DFT results

Compound  Case  Functional  Remark  Maximum restoring force F_max on Cu [eV/Å]  Outward normal displacement of Cu at peak force [angstrom]  Ejection angle from the surface normal as the Cu clears the surface [°]  E_kin,∥(Cu) on clearing the surface [eV]  Lattice kinetic energy as the departing Cu atom clears the slab [eV]  Largest substrate-atom displacement u_max at the instant the emitted Cu gets clear [angstrom]
bare Cu(110) slab  recoil ejection of Cu from the surface, kick 50° from the outward normal at a random open azimuth to the Cu atom, which has 7 Cu-Cu bonds to the surface and is outermost, 0.72 nm² cell at 0 K, one trajectory after a recoil of 10.89 eV  r2SCAN molecular dynamics  may be off, as the trajectory didn't conserve energy well  1.71  2.66  77  6.20  0.20  0.26